Computed values

Crystal	System	Theory	Remark	Result
Si(100)-(2×1), with one H on each dimer atom, carrying the product of RuO4 → RuO3* + O* (with further changes of bonds, opening one of the surface's Si-Si bonds, with one of its O inserted into a bond of the surface)	H2 adsorbed, A = 1.18 nm², P = 10 Pa	transition-state theory on r2SCAN+rVV10	not checked against measurements; the precursor's own reaction is doubtful; the reference surface relaxed to a lower form	log10 of the equilibrium fractional coverage by the intact molecule at 250 °C, ignoring reactions -7.5
clean cobalt (0001) surface	reaction MoCl5 → MoCl4* + Cl* at a full inhibitor layer of butanal (bound by butanal → C4H7O* + ½ H2; 6.1 per nm²), in-plane cell area 1.47 nm²	r2SCAN+rVV10	not checked against measurements; an unconfirmed saddle; the inhibitors move aside, over an unknown barrier	apparent barrier (transition state vs. separated reactants) 0.87 eV
clean copper (100) surface	reaction Hf(NMe2)4 → C8H23HfN4* + H* (by C-H scission; Hf(NMe2)4 = tetrakis(dimethylamido)hafnium) at a full inhibitor layer of aniline (bound by aniline → C6H6N* + ½ H2; 3.9 per nm²), in-plane cell area 1.01 nm²	r2SCAN+rVV10	-	TS bond length of the reacting C–H pair 1.70 angstrom; TS bond length of the reacting H–Cu pair 1.66 angstrom; TS bond length of the reacting C–Cu pair 3.33 angstrom
clean tungsten (110) surface	reaction AlMe2(OiPr) → AlMe(OiPr)* + Me* (AlMe2(OiPr) = isopropoxodimethylaluminium) at a full inhibitor layer of butanethiol (bound by BuSH → C4H9S* + ½ H2; 6.1 per nm²), less one molecule per cell,, A = 1.48 nm², P = 10 Pa	transition-state theory on rev-vdW-DF2//r2SCAN+rVV10	not checked against measurements; from a constrained structure, not a true saddle; the inhibitors move aside, over an unknown barrier; the reference layer relaxed to a lower form; the top may be a constrained point on the way into the layer; with estimated vibrations	activation energy for reaction out of the adsorbed state from the Arrhenius equation at 250 °C 0.93 eV; log k (base 10, k in s⁻¹) for the surface reaction from the adsorbed state at 250 °C 3.1; lg(k_rev/s⁻¹), T = 250 °C 3.5; log10 of the site-normalised forward rate (s⁻¹) at 250 °C, reverse step neglected -6.4
hydroxylated monoclinic ZrO2(-111), with 4.5 bridging OH per nm², carrying the product of O-H* + Ru(dmpd)2 → O-Ru(dmpd)* + Hdmpd	reaction Ru(dmpd)* + H2 → RuH* + Hdmpd, in-plane cell area 1.33 nm²	optB88-vdW//r2SCAN+rVV10	not checked against measurements; a structure isn't fully relaxed; the precursor's own reaction is doubtful	reaction energy to the fully separated products, referenced to the separated reactants 3.27 eV; desorption energy of the gaseous by-product 3.04 eV
amorphous HfO2 with 6.7 OH per nm²	reaction Hf(NMe2)4 → HfC8H24N4(H)* (in which the surface's O-H bond parts, with what it took from the surface in brackets; Hf(NMe2)4 = tetrakis(dimethylamido)hafnium) at a full inhibitor layer of 1-hexyne (bound by BuCCH + OH* → C6H9* + H2O; 5.0 per nm²), 1.19 nm² cell	r2SCAN+rVV10	not checked against measurements; a higher saddle may lie on the way; an unconfirmed saddle; one patch of a glass that a learned potential made; the inhibitors move aside, over an unknown barrier	apparent barrier (transition state vs. separated reactants) 1.92 eV; activation barrier relative to the adsorbed state 2.71 eV
bare WC(0001) with W termination	reaction HfCl4 → HfCl3* + Cl* at a full inhibitor layer of (dimethylamino)trimethylsilane (bound by SiMe3(NMe2) → SiC4H12N* + CH3*; 1.1 per nm²), in-plane cell area 0.88 nm²	r2SCAN+rVV10	-	TS bond length of the reacting Hf–Cl pair 2.57 angstrom; TS bond length of the reacting Cl–W pair 2.87 angstrom; TS bond length of the reacting Hf–W pair 2.86 angstrom
clean ruthenium (0001) surface	reaction RuO4 → RuO3* + O* at a full inhibitor layer of (dimethylamino)dimethyl(octyl)silane (bound by SiMe2(nOct)(NMe2) → SiC12H28N* + ½ H2; 1.9 per nm²), A = 1.57 nm², P = 10 Pa	transition-state theory on rev-vdW-DF2//r2SCAN+rVV10	not checked against measurements; an unconfirmed saddle; with estimated vibrations	log10 of the reactive uptake coefficient at 250 °C 0.0
amorphous Si3N4 with 4.3×10¹⁴ cm⁻² NH2 and 4.3×10¹⁴ cm⁻² NH	reaction [C2H5S2]* + Ru(tmm)(CO)3 → [C2H5S2]Ru(tmm)(CO)2* + CO (Ru(tmm)(CO)3 = tricarbonyl(trimethylenemethane)ruthenium) at a full inhibitor layer of 1,2-ethanedithiol (bound by ethanedithiol + NH2* → C2H5S2* + NH3; 3.4 per nm²), in-plane cell area 1.16 nm²	ωB97M-V//r2SCAN+rVV10	not checked against measurements; its edge-sharing tetrahedra may be unusually reactive; one patch of a glass that a learned potential made; the reference layer relaxed to a lower form; the slab has a lower form	reaction energy to the adsorbed products, relative to the separated reactants -0.11 eV; reaction energy to the fully separated products, referenced to the separated reactants 0.13 eV
α-cristobalite SiO2(101) surface with 4.9 NH2 groups per nm²	reaction N-H* + Ru(tmm)(CO)3 → N-Ru(CO)3(tmm·H)* (Ru(tmm)(CO)3 = tricarbonyl(trimethylenemethane)ruthenium), A = 1.63 nm², P = 10 Pa	transition-state theory on HSE06-D3(BJ)//r2SCAN+rVV10	r2SCAN+rVV10 missed its lab check on sticking probabilities; a lower path may exist; the product can fall back, so it assumes a further step that takes 1 s; the slab has a lower form; the surface is metastable, as it has a lower form; with estimated vibrations	log10 of the net turnover frequency in s⁻¹ at 150 °C, neglecting competing reactions -11.5; log10 of the net turnover frequency in s⁻¹ at 250 °C, neglecting competing reactions -11.9; log10 of the net turnover frequency in s⁻¹ at 350 °C, neglecting competing reactions -12.2; log10 of the net turnover frequency in s⁻¹ at 450 °C, neglecting competing reactions -12.4
non-crystalline Al2O3 with 7.2 surface OH groups per square nanometer	MoCl5 adsorbed on a full inhibitor layer of octylphosphonic acid (bound by OctPO3H2 → OctPO3H2*; 4.5 per nm²), less one molecule per cell,, in-plane cell area 1.11 nm²	r2SCAN+rVV10	one patch of a glass that a learned potential made; the reference layer relaxed to a lower form; the slab has a lower form	nearest-neighbor distance from the molecule's Cl to inhibitor H 2.75 angstrom; height of the precursor's Mo relative to the undisturbed layer's topmost non-H atom -6.0 angstrom; Q_Bader(adsorbate) -0.01 e
clean molybdenum (110) surface	reaction MoF6 → MoF4* + F* + F* at a full inhibitor layer of butylphosphonic acid (bound by BuPO3H2 → PC4H10O3* + ½ H2; 5.9 per nm²), A = 1.54 nm², P = 10 Pa	transition-state theory on r2SCAN+rVV10	not checked against measurements; a higher saddle may lie on the way; an inhibitor lifts off the surface, over an unknown barrier; each molecule is taken to wait as the bound ion; from a constrained structure, not a true saddle; includes a rearrangement of the surface; the inhibitors move aside, over an unknown barrier; the top may be a constrained point on the way into the layer; with estimated vibrations	lg(k_rev/s⁻¹), T = 400 °C 11.7
TiN(100) (clean surface)	tris(methylcyclopentadienyl)yttrium adsorbed on a full inhibitor layer of butanethiol (bound by BuSH → C4H9S* + ½ H2; 5.6 per nm²), A = 1.78 nm², P = 10 Pa	transition-state theory on r2SCAN+rVV10	not checked against measurements; its electronic state is in doubt; the reference layer relaxed to a lower form; with estimated vibrations	log10 of the equilibrium fractional coverage by the intact molecule at 250 °C, ignoring reactions -9.7
clean iridium (111) surface	reaction MoCl5 → MoCl4* + Cl* at a full inhibitor layer of aniline (bound by aniline → aniline*; 1.3 per nm²), in-plane cell area 1.59 nm²	r2SCAN+rVV10	-	TS bond length of the reacting Mo–Cl pair 3.53 angstrom; TS bond length of the reacting Mo–Ir pair 2.34 angstrom; TS bond length of the reacting Cl–Ir pair 2.37 angstrom
hydroxylated wurtzite ZnO(0001), with 5.6 bridging OH per nm²	reaction O-H* + HfCl4 → O-HfCl3* + HCl at a full inhibitor layer of aniline (bound by aniline + OH* → C6H6N* + H2O; 4.9 per nm²), less one molecule per cell,, 1.44 nm² cell	HSE06-D3(BJ)//r2SCAN+rVV10	not checked against measurements; from a constrained structure, not a true saddle; the polar slab has an unscreened field; the reference layer relaxed to a lower form; the true top may be higher	apparent barrier (transition state vs. separated reactants) 0.69 eV; activation barrier relative to the adsorbed state 1.40 eV; ΔETS = ETS(with inhibitor) − ETS(without inhibitor), best site on each surface 3.82 eV
bare Pt(111)	tricarbonyl(trimethylenemethane)ruthenium adsorbed on a full inhibitor layer of 3-hexyne (bound by hexyne → C6H9* + ½ H2; 3.0 per nm²), less one molecule per cell,, 1.67 nm² cell	r2SCAN+rVV10	it binds more strongly between the inhibitors	nearest-neighbour distance from the molecule's C to surface Pt 1.97 angstrom; height of the precursor's Ru relative to the undisturbed layer's topmost non-H atom -1.4 angstrom; Q_Bader(adsorbate) -0.11 e
Si0.5Ge0.5(100) with OH on each dimer's Si and H on its Ge, on alternate sides of the row	reaction O-H* + Ru(tmm)(CO)3 → O-Ru(CO)3(tmm·H)* (Ru(tmm)(CO)3 = tricarbonyl(trimethylenemethane)ruthenium) at a full inhibitor layer of (dimethylamino)trimethylsilane (bound by SiMe3(NMe2) + H* → SiC3H9* + C2H7N; 3.3 per nm²), less one molecule per cell,, A = 1.22 nm², P = 10 Pa	transition-state theory on rev-vdW-DF2//r2SCAN+rVV10	not checked against measurements; one random arrangement of the alloy; the product can fall back, so it assumes a further step that takes 1 s; with estimated vibrations	log10 of the net turnover frequency in s⁻¹ at 150 °C, neglecting competing reactions -16.7; log10 of the net turnover frequency in s⁻¹ at 250 °C, neglecting competing reactions -16.3; log10 of the net turnover frequency in s⁻¹ at 350 °C, neglecting competing reactions -16.0
OH-terminated hexagonal La2O3(0001) at a coverage of 10.0 OH nm⁻²	reaction O-H* + HfCp(NMe2)3 → O-Hf(C5H5)(NMe2)2* + HNMe2 (HfCp(NMe2)3 = (cyclopentadienyl)tris(dimethylamido)hafnium), A = 1.20 nm², P = 10 Pa	transition-state theory on r2SCAN+rVV10	this method missed its lab check on sticking probabilities; the slab has a lower form; the surface has many forms, and lower ones may exist	lg(k_rev/s⁻¹), T = 250 °C 5.4; log10 of the reactive uptake coefficient at 250 °C 0.0
4H-SiC(0001), with one H on each top Si atom	reaction Si-H* + Hf(OtBu)4 → Si-Hf(OtBu)3* + tBuOH (Hf(OtBu)4 = tetrakis(tert-butoxo)hafnium), 1.56 nm² cell, gas at 10 Pa	transition-state theory on rev-vdW-DF2//r2SCAN+rVV10	this method missed its lab check on sticking probabilities; from a constrained structure, not a true saddle; on the hexagonally stacked one of this polytype's two terraces; with estimated vibrations	log10 of the net turnover frequency in s⁻¹ at 150 °C, neglecting competing reactions -26.0; log10 of the net turnover frequency in s⁻¹ at 250 °C, neglecting competing reactions -22.3; log10 of the net turnover frequency in s⁻¹ at 350 °C, neglecting competing reactions -19.7; log10 of the net turnover frequency in s⁻¹ at 450 °C, neglecting competing reactions -17.8